Compound  Symmetry  System  Functional  Remark  Strain-induced change in total energy [meV per atom]
Pd2Au8InSn  P-1  -1.5% biaxial strain in the (001) plane  PBEsol  doubtful  3.238